Crystal & Functional & Remark & Reaction energy relative to isolated adsorbed species, without coadsorbate interactions [eV] \\
\hline
the reaction CH2NH2* → CH2* + NH2* on Ru(10-15) & rev-vdW-DF2 & not checked against measurements & -0.62 \\
elementary step NH$_{3}$* + I* → NH$_{2}$* + HI* on Mo(321) & rev-vdW-DF2 & not checked against measurements & 1.17 \\